Computed values

Task: estimate the r2SCAN result for L12 Ag3Au in Pm-3m (remark: doubtful: it includes the strain energy of another functional's geometry).
Answer: formation energy -0.05 eV per atom

Q: What does PBEsol give for C2 Ti1 V1 in #123?
A: The formation energy is -0.72 eV per atom.